DFT results

Within r2SCAN meta-GGA, a neutral Cd interstitial in CdHg2Zn3S6 [P3m1] (48-atom cell) is found to have a maximum atomic displacement in the host lattice of 2.811 angstrom.

TiMnPtAl [F-43m, No. 216] was studied in PBEsol+DMFT, where its maximum long-time d-shell magnetic moment in the paramagnetic phase equals 0.138 Bohr magnetons and its instantaneous d-shell moment (maximum over sites) equals 1.749 Bohr magnetons.

BaSr3Au8Al4Sn4 [I4mm] was studied in GGA-PBEsol, where its mean atomic volume equals 22.9 A^3/atom.

Si12Ge11S [P3m1, No. 156] was studied in r2SCAN meta-GGA, where its length of lattice vector a equals 7.848 angstrom and its unit-cell parameter c equals 9.617 angstrom.

Within HSE06+D3(BJ), Br substituting for S (site 2 of 2) in TaS2 [R-3m] (1 in 16) is found to have a substitutional energy of 0.37 eV.

Within PET-MAD-S 1.6 (machine-learned potential), Sr3In2Sn2(010) surface [Immm, No. 71] (9.8 Å slab) is found to have a surface formation energy of 0.78 J m-2.

A neutral vacant As site (site 1 of 4) in ordered AlP0.5As0.5 [R3m, No. 160] (vs. pure elements, 48 atoms/cell) was studied in HSE06 hybrid DFT (remark: doubtful: it includes the strain energy of another functional's geometry), where its ΔEf equals 4.51 eV.

Within GGA-PBEsol, a (110) film of IrCoCuAl (about 8 Å thick, with Ga for the outermost Al) is found to have a total magnetic moment per atom of 0.37 μ_B/atom.

Within GGA-PBEsol, Sc2FeRu3C2P2 [Cm, No. 8] is found to have a mean atomic volume of 13.0 A^3/atom.

Within r2SCAN meta-GGA, ordered Cs0.5NaLi1.5Bi [P3m1, No. 156] is found to have a hole effective mass mh* harmonically averaged over directions of 0.499 m0, a Hill shear modulus of 4.41 GPa, a polycrystalline Young's modulus (Hill) of 11.99 GPa, an elastic constant C11 of 33.57 GPa, an elastic constant C12 of 14.20 GPa and an elastic constant C13 of 1.83 GPa.

Sn substituting for As in K2CaMgAs2 [P-4m2] (1 in 8) was studied in GGA-PBEsol, where its substitutional energy equals 1.95 eV.

ordered GaP0.5As0.5 [P4/mmm, No. 123] was studied in r2SCAN meta-GGA, where its mean atomic volume equals 17.9 A^3/atom.